When the reaction SiH3N(CH3)2* → SiH2N(CH3)2* + H* on Mo(321) is calculated with optB88-vdW//rev-vdW-DF2 (remark: the same calculation in rev-vdW-DF2 missed its lab check; it probably has a faster way to split), the activation barrier from the adsorbed reactant is 0.05 eV and the energy of the transition state relative to the gas-phase reactant is -2.74 eV.

When the reaction Ru(cymene)(tmm)* → Ru(cymene)* + tmm* on Ru(0001) precovered with 10.1 H per nm² (1.59 nm² cell, cymene: p-cymene, tmm: trimethylenemethane) is calculated with rev-vdW-DF2 (remark: this method missed its lab check on clean surfaces' barriers; the search may have missed a lower arrangement of the layer; the path may rise further; only an estimate, as no saddle converged), the activation barrier from the adsorbed reactant is 0.05 eV.